First-principles data

(110)Si/SiO2 structure, interstitial H (charge -1; 1.1 Å into the amorphous SiO2 from the interface; nearest its centre are H at 0.0 Å, Si at 1.5 Å and O at 2.4 Å) in a stack by PBEsol on HSE06 geometries (remark: atoms' shifts narrowly missed their lab check; one small model of the interface) → defect-induced initial-state ΔEB(O 1s) for one atom at a distance of 3.9 Å from the defect center -0.17 eV
Mo(110)/m-HfO2(010)/Mo(110) (+5.6 O/nm²), interstitial H (1.6 Å into the monoclinic HfO2(010) from the electrode's outer plane; nearest its centre are H at 0.0 Å, Mo at 1.8 Å and Hf at 2.0 Å) in a stack by PBEsol on r2SCAN geometries (remark: atoms' shifts narrowly missed their lab check; one small model of the interface) → defect-induced O 1s core-level binding energy shift (initial-state approximation, single atom at 2.7 Å from the defect centre, higher-valued of 2 groups there) 0.00 eV, defect-induced initial-state ΔEB(Mo 3d) for one atom at a distance of 2.8 Å from the defect center 0.01 eV, defect-induced initial-state ΔEB(Mo 3d) for one atom at a distance of 2.9 Å from the defect center -0.21 eV, defect-induced initial-state ΔEB(Hf 4f) for one atom at a distance of 3.3 Å from the defect center -0.05 eV, defect-induced initial-state O 1s binding-energy shift averaged over 2 atoms 3.4 Å from the defect center -0.05 eV, defect-induced initial-state ΔEB(Mo 3d) for one atom at a distance of 3.4 Å from the defect center 0.08 eV
amorphous HfO2 on amorphous SiO2, interstitial H (charge +1; 5.8 Å into the amorphous HfO2 from the interface; nearest its centre are H at 0.0 Å, O at 1.0 Å and O at 1.7 Å) in a stack by PBEsol on HSE06 geometries (remark: atoms' shifts narrowly missed their lab check; one small model of the interface) → defect-induced initial-state ΔEB(O 1s) for one atom at a distance of 1.0 Å from the defect center 0.59 eV, defect-induced initial-state ΔEB(O 1s) for one atom at a distance of 1.7 Å from the defect center 0.29 eV, defect-induced initial-state ΔEB(O 1s) for one atom at a distance of 2.5 Å from the defect center 0.21 eV, defect-induced initial-state ΔEB(Hf 4f) for one atom at a distance of 2.6 Å from the defect center 0.18 eV, defect-induced initial-state ΔEB(Hf 4f) for one atom at a distance of 2.7 Å from the defect center 0.14 eV, defect-induced initial-state ΔEB(O 1s) for one atom at a distance of 2.9 Å from the defect center -0.07 eV
amorphous SiO2 capacitor with Mo(110) electrodes and 1.8 excess O atoms per nm², Ti on Si's site (2.5 Å into the amorphous SiO2 from the electrode's outer plane; nearest its centre are Ti at 0.0 Å, O at 1.9 Å and O at 1.9 Å) in a stack by PBEsol on r2SCAN geometries (remark: atoms' shifts narrowly missed their lab check; one small model of the interface; the stack has a lower, rebuilt form; includes a wider rearrangement of the stack) → defect-induced ΔEB(O 1s) (initial state, one atom 4.0 Å from the defect center, lower of 2 distinct values there) -0.24 eV, defect-induced ΔEB(O 1s) (initial state, averaged over 2 atoms 4.0 Å from the defect center, higher of 2 distinct values there) -0.06 eV, defect-induced initial-state ΔEB(O 1s) for one atom at a distance of 4.1 Å from the defect center 0.14 eV
amorphous HfO2 on single-layer WS2, O vacancy (charge +1; spin moment 1 μB; 3.2 Å into the amorphous HfO2 from the interface; nearest its centre are Hf at 1.9 Å, Hf at 2.0 Å and O at 2.4 Å) in a stack by PBEsol on HSE06+D3(BJ) geometries (remark: atoms' shifts narrowly missed their lab check; one small model of the interface) → defect-induced initial-state ΔEB(O 1s) for one atom at a distance of 3.6 Å from the defect center 0.10 eV
HfO2/SiO2 gate stack on Si(001), O vacancy (charge +2; 0.5 Å into the amorphous SiO2 from the SiO2/HfO2 interface nearest the channel's upper face; nearest its centre are O at 1.5 Å, Si at 1.9 Å and O at 1.9 Å) in a stack by PBEsol on HSE06 geometries (remark: atoms' shifts narrowly missed their lab check; one small model of the interface; includes a wider rearrangement of the stack; the defect has rebonded away from its first site) → defect-induced initial-state ΔEB(O 1s) for one atom at a distance of 3.3 Å from the defect center 0.33 eV, defect-induced initial-state ΔEB(Si 2p) for one atom at a distance of 3.4 Å from the defect center 0.65 eV, defect-induced ΔEB(O 1s) (initial state, one atom 3.6 Å from the defect center, lower of 2 distinct values there) 0.37 eV, defect-induced O 1s core-level binding energy shift (initial-state approximation, single atom at 3.6 Å from the defect centre, higher-valued of 2 groups there) 0.57 eV, defect-induced initial-state ΔEB(Si 2p) for one atom at a distance of 3.6 Å from the defect center 0.18 eV
non-crystalline HfO2 layer over a non-crystalline InGaZn4O7 underlayer, O vacancy with added 2 H (charge +2; 1.4 Å into the amorphous InGaZn4O7 from the interface; nearest its centre are H at 1.2 Å, H at 1.7 Å and O at 2.0 Å) in a stack by PBEsol on HSE06 geometries (remark: atoms' shifts narrowly missed their lab check; one small model of the interface; includes a wider rearrangement of the stack; atoms move off their sites) → defect-induced initial-state ΔEB(O 1s) for one atom at a distance of 2.0 Å from the defect center 0.11 eV, defect-induced initial-state ΔEB(Zn 2p) for one atom at a distance of 2.1 Å from the defect center 0.22 eV, defect-induced initial-state ΔEB(Zn 2p) for one atom at a distance of 2.6 Å from the defect center 0.81 eV, defect-induced ΔEB(O 1s) (initial state, one atom 2.6 Å from the defect center, lower of 2 distinct values there) 0.17 eV, defect-induced O 1s core-level binding energy shift (initial-state approximation, single atom at 2.6 Å from the defect centre, higher-valued of 2 groups there) 1.73 eV, defect-induced initial-state ΔEB(In 3d) for one atom at a distance of 2.9 Å from the defect center 0.15 eV
monoclinic ZrO2(010) between TiN(001) electrodes with 5.5 more O per nm², Y on Zr's site (2.9 Å into the monoclinic ZrO2(010) from the electrode's outer plane; nearest its centre are Y at 0.0 Å, O at 2.1 Å and O at 2.2 Å) in a stack by PBEsol on r2SCAN geometries (remark: atoms' shifts narrowly missed their lab check; one small model of the interface) → defect-induced initial-state ΔEB(O 1s) for one atom at a distance of 2.1 Å from the defect center -0.19 eV, defect-induced initial-state O 1s binding-energy shift averaged over 3 atoms 2.2 Å from the defect center -0.20 eV, defect-induced initial-state ΔEB(O 1s) for one atom at a distance of 2.3 Å from the defect center -0.14 eV, defect-induced ΔEB(O 1s) (initial state, one atom 2.5 Å from the defect center, lower of 2 distinct values there) -0.09 eV, defect-induced O 1s core-level binding energy shift (initial-state approximation, single atom at 2.5 Å from the defect centre, higher-valued of 2 groups there) 0.13 eV, defect-induced initial-state ΔEB(Ti 2p) for one atom at a distance of 3.2 Å from the defect center -0.08 eV
m-phase HfO2(010) film between TiN(001) contacts with 7.5 added oxygen atoms per square nanometer, N on O's site (1.5 Å into the monoclinic HfO2(010) from the electrode's outer plane; nearest its centre are N at 0.0 Å, Ti at 1.8 Å and Ti at 2.0 Å) in a stack by PBEsol on r2SCAN geometries (remark: atoms' shifts narrowly missed their lab check; one small model of the interface; includes a wider rearrangement of the stack) → defect-induced O 1s core-level binding energy shift (initial-state approximation, single atom at 3.0 Å from the defect centre, higher-valued of 2 groups there) 0.17 eV, defect-induced initial-state ΔEB(N 1s) for one atom at a distance of 3.1 Å from the defect center -0.05 eV, defect-induced initial-state ΔEB(O 1s) for one atom at a distance of 3.2 Å from the defect center -0.01 eV, defect-induced initial-state ΔEB(Hf 4f) for one atom at a distance of 3.2 Å from the defect center -0.10 eV
amorphous HfO2 on amorphous In2O3, O vacancy with 2 N in place of 2 O beside it (charge +3; spin moment 1 μB; 1.0 Å into the amorphous In2O3 from the interface; nearest its centre are O at 1.7 Å, In at 1.8 Å and Hf at 2.2 Å) in a stack by PBEsol on HSE06 geometries (remark: atoms' shifts narrowly missed their lab check; one small model of the interface; includes a wider rearrangement of the stack; an unsure alignment; atoms move off their sites; the defect has rebonded away from its first site) → defect-induced initial-state ΔEB(O 1s) for one atom at a distance of 3.5 Å from the defect center 0.36 eV, defect-induced initial-state ΔEB(In 3d) for one atom at a distance of 3.5 Å from the defect center 0.46 eV, initial-state ΔBE of O 1s induced by the defect, mean of 2 atoms at 3.7 Å from the defect's centre, the 3rd most positive of 3 sorts at that distance 0.17 eV, defect-induced initial-state O 1s binding-energy shift for one atom 3.7 Å from the defect center (2nd highest value among 3 site types at that distance) 0.38 eV, initial-state contribution to the defect-induced O 1s binding-energy shift ΔEB of an individual atom 3.7 Å from the defect center (algebraically largest of 3 distinct shifts at that distance) 0.67 eV, defect-induced initial-state ΔEB(O 1s) for one atom at a distance of 4.0 Å from the defect center 2.47 eV